crystal & theory & smallest bond length between Si of the adsorbate and W of the surface [Å] & C-H bond length of the adsorbed species [Å] & C-Si bond length of the adsorbed species [Å] \\
\hline
SiCH3 adsorbed on W(110) & rev-vdW-DF2 & 2.47 & 1.10 & 1.88 \\